First-principles data

orthorhombic K₂CuSb [No. 63] / HSEsol / calculated band gap: 1.7 eV